Crystal	Symmetry	Theory	Result
Tl2SrInI6	R3	r2SCAN+rVV10	ΔE_hull 100 meV per atom; energy of cohesion 2.76 eV atom⁻¹; calculated density 5.14 g/cm3; E_form (SOC) -0.913 eV atom⁻¹
Sc2CrInC	P4/mmm	r²SCAN	average volume per atom 17 Å³ per atom